DFT results

* Ta3HfW2 in P4/mmm: PBEsol atomic volume 17 Å³/atom
* orthorhombic Sc3VN4 in Cmmm: HSE06 (remark: doubtful: the run may have ended in a false, metastable or unconverged electronic or spin state) calculated energy gap 0.0 eV
* monoclinic ZrSnO4 in P2_1/c: PET-OMAD-S (machine-learned potential) isotropic shear modulus μ (Hill approximation) 77.10 GPa, polycrystalline Young's modulus (Hill) 204.0 GPa, Poisson's ratio ν_H in the Hill approximation 0.323, isotropic aggregate V_P 6.966 km s⁻¹, v_t (polycrystal) 3.561 km s⁻¹, Debye characteristic temperature from elastic data 512.2 K
* L12 NbRu3, under uniaxial strain of -1% in the [001] direction: HSE06 electronic density of states near the Fermi level (within about 0.2 eV) 0.881 states/eV per atom, avg. Fermi velocity v_F 6.057 10⁵ m/s, E(ε) − E(0) 1.109 meV/atom, uniaxial stress (+ tensile, − compressive) -2.344 GPa